First-principles data

DFT-LDA gives the (001) surface of NiZnAs [P4/nmm] (11.0 Å film) (remark: doubtful: it includes the strain energy of another functional's geometry) a surface energy σ of 1.14 J/m².
PBEsol+DMFT gives the neutral helium interstitial in triclinic KH4MnO2Cl3 [No. 2] (supercell of 44 atoms) a largest local d moment surviving at long times in the paramagnet of 4.870 μB and a highest instantaneous on-site magnetic moment of the d electrons of 4.883 μB.
PET-OMat-S (machine-learned potential) predicts that a neutral vacancy on the calcium sublattice in orthorhombic Ba5Ca [No. 38] (in the calcium-rich limit, using a cell of 36 atoms) has a defect formation enthalpy ΔHf of 0.64 eV.
GLLB-SC predicts that orthorhombic Y2S2Se [No. 71] has an average electron effective mass of 0.48 m_e.